Crystal  Space group  Functional  Remark  Calculated band gap [eV]  experiment
monoclinic Zn$_{2}$CoTa$_{2}$O$_{8}$  C2/c, #15  DFT-r2SCAN  -  1.6  -
zinc-blende MgSe  F-43m  an optimally tuned hybrid with spin-orbit coupling  -  4.6  band gap 4.05 eV (zinc blende, 300 K)
rhombohedral BaSr$_{2}$(PO$_{4}$)$_{2}$  R3m, #160  DFT-r2SCAN  -  6.3  -
rhombohedral Sc$_{2}$CO  R-3m, #166  DFT-r2SCAN  -  0.0  -
hexagonal PbBeGeO$_{4}$  P6$_{3}$, #173  DFT-HSE06  -  5.2  -
InGaTe  Imma  DFT-HSE06  -  0.0  -
monoclinic neodymium tantalate (NdTaO$_{4}$)  P2$_{1}$/c, #14  DFT-HSE06  4f levels left out  5.2  -
orthorhombic CdBeS$_{2}$  Pna2$_{1}$, #33  DFT-PBEsol  -  2.5  -
tetragonal CuIn$_{3}$P$_{2}$S$_{2}$  P-4m2, #115  r2SCAN+rVV10  -  0.3  -
orthorhombic Nb$_{2}$CuSi$_{2}$  Immm, #71  r2SCAN+rVV10  -  0.0  -
orthorhombic GaPSe$_{2}$S$_{2}$  P222, #16  DFT-HSE06  -  2.6  -
tetragonal Pb$_{3}$SnTe$_{4}$  P4/mmm, #123  r2SCAN+rVV10  without spin-orbit coupling  0.5  -